hexagonal EuFe5 in P6/mmm / TASK / density of states within about 0.4 eV of the Fermi level 2.236 states/eV per atom / spin polarisation near the Fermi level 36.10 % / largest spin moment on one atom 6.165 μB
Zr3AlN in Cmcm, B substituting for N, 1 in 6 / HSE06 / density of states within about 0.4 eV of the Fermi level 0.438 states/eV per atom
cubic TaCo4Ag in F-43m, neutral vacancy on the Ta sublattice, 24-atom cell / r2SCAN / density of states within about 0.4 eV of the Fermi level 0.926 states/eV per atom / spin polarisation near the Fermi level -51.84 % / net spin moment of the cell 25.6 μB / largest spin moment on one atom 1.860 μB
monoclinic Ba2PtPd in P2_1/m, (0 1 0) face, 4.6 Å film / r2SCAN / surface energy 0.51 J/m2